a-InZnO (In:Zn = 5:1), 12 Zn atoms, no defects, quench #5 by LAK on r2SCAN geometries (remark: such values missed their lab check; a learned potential made the glass) -> average magnitude of the ⁶⁷Zn quadrupole coupling constant C_Q over all Zn atoms 19.8 MHz, mean absolute ⁶⁷Zn quadrupolar coupling constant C_Q over the 9 sites coordinated by 4 O atoms 21.3 MHz, mean absolute ⁶⁷Zn quadrupolar coupling constant C_Q over the 3 sites coordinated by 5 O atoms 15.4 MHz
a-GaZnO (Ga:Zn = 1:1), pristine structure by LAK on r2SCAN geometries (remark: such values missed their lab check; a learned potential made the glass) -> highest average absolute ⁶⁷Zn quadrupole coupling constant C_Q of 8 quenched models 23.9 MHz, 1σ inter-sample scatter of the mean ⁶⁷Zn NQCC magnitude, C_Q, over 8 quenched models 1.2 MHz, average magnitude of the ⁷¹Ga quadrupole coupling constant C_Q, mean of 8 quenched samples 15.8 MHz, average magnitude of the ⁷¹Ga quadrupole coupling constant C_Q, minimum of 8 quenched samples 14.0 MHz, mean size of the quadrupole coupling C_Q of ⁷¹Ga, highest of 8 quenched samples 16.9 MHz, 1σ quench-to-quench scatter of the mean absolute C_Q of ⁷¹Ga (8 quenched samples) 1.0 MHz
a-GaZnO (Ga:Zn = 5:1), 12 Zn atoms, no defects, quench #4 by r2SCAN with semicore states (remark: such values missed their lab check; a learned potential made the glass) -> average magnitude of the ⁶⁷Zn quadrupole coupling constant C_Q over all Zn atoms 24.4 MHz, mean absolute ⁶⁷Zn quadrupolar coupling constant C_Q over the 8 sites coordinated by 4 O atoms 25.5 MHz, mean absolute ⁶⁷Zn quadrupolar coupling constant C_Q over the 3 sites coordinated by 5 O atoms 12.7 MHz